First-principles data

bare m-HfO$_2$($\bar{1}$11) surface, ordered monolayer of the thiol C6H6S (R-SH → RS* + H*, R = phenyl, H* on a surface anion); r2SCAN+rVV10 on rev-vdW-DF2 geometries (remark: not checked against measurements; a small difference, which magnifies errors; at one density or more, protons moved, so the layer isn't quite the equation's product); reaction energy per added molecule (on going from 2.29 to 4.58 per nm², negative if favourable): -0.7 eV
methylated a-SiO$_2$ (SiOCH model) with 2.8 Si-CH$_3$ and 1.4 OH per nm², inhibitor layer of octylphosphonic acid (bound by OctPO3H2 + OH* → PC8H18O3* + H2O), 1.45 nm² cell; rev-vdW-DF2//r2SCAN+rVV10 (remark: r2SCAN+rVV10 missed its lab check on layers' densities and losses; another form might fill its gaps; one patch of a glass that a learned potential made; the slab may have a lower form); reaction energy per added molecule (from 0 to 0.7 per nm²): -0.60 eV; reaction energy per added molecule (from 0.7 to 1.4 per nm²): 0.23 eV
unmodified ruthenium (0001), ordered monolayer of the thiol C11H24OS (R-SH → RS* + ½ H2, R = 11-hydroxyundecyl); BEEF-vdW on rev-vdW-DF2 geometries (remark: not checked against measurements; a small difference, which magnifies errors); reaction energy per added molecule (on going from 3.97 to 4.54 per nm², negative if favourable): -2.4 eV; reaction energy per added molecule (on going from 4.54 to 5.29 per nm², negative if favourable): -3.3 eV
bare Cu(111) slab, inhibitor layer of CF3COOH (bound by CF3COOH → C2O2F3* + ½ H2), 1.48 nm² cell; optB88-vdW//r2SCAN+rVV10 (remark: r2SCAN+rVV10 missed its lab check on layers' densities and losses); reaction energy per added molecule (from 0 to 0.7 per nm²): -0.74 eV; reaction energy per added molecule (from 0.7 to 1.3 per nm²): -0.83 eV; reaction energy per added molecule (from 1.3 to 2 per nm²): -0.83 eV; reaction energy per added molecule (from 2 to 2.7 per nm²): -0.83 eV; reaction energy per added molecule (from 2.7 to 3.4 per nm²): -0.87 eV; reaction energy per added molecule (from 3.4 to 4 per nm²): -0.96 eV
hydroxylated α-Al$_2$O$_3$(0001) slab with 15.3 bridging OH per nm² of surface, ordered monolayer of the aminosilane C10H17NSi (O-H* + R-SiMe2(NMe2) → O-SiMe2R* + HNMe2, R = phenyl); r2SCAN+rVV10 on rev-vdW-DF2 geometries (remark: not checked against measurements; a small difference, which magnifies errors; at one density or more, includes a rearrangement of the surface); reaction energy per added molecule (on going from 2.56 to 3.41 per nm², negative if favourable): 4.2 eV
wurtzite CoO(0001) with 5.7 bridging OH per nm² (a model of cobalt's native oxide), inhibitor layer of (dimethylamino)trimethylsilane (bound by SiMe3(NMe2) + H* → SiC3H9* + C2H7N), 1.40 nm² cell; optB88-vdW//r2SCAN+rVV10 (remark: r2SCAN+rVV10 missed its lab check on layers' densities and losses; this layer may not form; this method nearly closes the oxide's gap); reaction energy per added molecule (from 0 to 0.7 per nm²): -0.90 eV; reaction energy per added molecule (from 0.7 to 1.4 per nm²): -0.89 eV; reaction energy per added molecule (from 1.4 to 2.1 per nm²): -1.12 eV; reaction energy per added molecule (from 2.1 to 2.8 per nm²): -1.27 eV; reaction energy per added molecule (from 2.8 to 3.6 per nm²): 1.12 eV
clean TiN(100) surface, inhibitor layer of acetic acid (bound by AcOH → C2H3O2* + ½ H2), 1.78 nm² cell; r2SCAN+rVV10 (remark: this method missed its lab check on layers' densities and losses); reaction energy per added molecule (from 0 to 0.6 per nm²): -2.52 eV; reaction energy per added molecule (from 0.6 to 1.1 per nm²): -2.57 eV; reaction energy per added molecule (from 1.1 to 1.7 per nm²): -2.55 eV; reaction energy per added molecule (from 1.7 to 2.2 per nm²): -2.58 eV; reaction energy per added molecule (from 2.2 to 3.4 per nm²): -2.57 eV; reaction energy per added molecule (from 3.4 to 3.9 per nm²): -2.56 eV
bare monoclinic WO3(001), ordered monolayer of the amine C4H11N (R-NH2 → RNH2*, R = butyl); optB88-vdW on rev-vdW-DF2 geometries (remark: not checked against measurements; a small difference, which magnifies errors); reaction energy per added molecule (on going from 1.84 to 3.69 per nm², negative if favourable): -2.0 eV
unmodified tungsten (110), ordered monolayer of the amine C10H6F17N (R-NH2 → RNH2*, R = 1H,1H,2H,2H-perfluorodecyl); rev-vdW-DF2 (remark: not checked against measurements; a small difference, which magnifies errors); reaction energy per added molecule (on going from 2.36 to 2.83 per nm², negative if favourable): -2.3 eV; reaction energy per added molecule (on going from 2.83 to 3.54 per nm², negative if favourable): -1.4 eV
amorphous Si$_3$N$_4$ with 4.3×10¹⁴ cm⁻² NH$_2$ and 4.3×10¹⁴ cm⁻² NH, inhibitor layer of 1,2,4-triazole (bound by triazole + NH2* → C2H2N3* + NH3), 1.16 nm² cell; r2SCAN+rVV10 (remark: this method missed its lab check on layers' densities and losses; one patch of a glass that a learned potential made; the slab has a lower form; this layer may not form); reaction energy per added molecule (from 0 to 0.9 per nm²): -0.49 eV; reaction energy per added molecule (from 0.9 to 1.7 per nm²): -0.40 eV; reaction energy per added molecule (from 1.7 to 2.6 per nm²): -0.11 eV; reaction energy per added molecule (from 2.6 to 3.4 per nm²): 0.06 eV; reaction energy per added molecule (from 3.4 to 4.3 per nm²): 0.12 eV